Simulation summary

1. Y4Ru3Ag [#123]: DFT-r2SCAN wavelength at the reflectance minimum 390 nm, reflectivity at the dip wavelength 36 %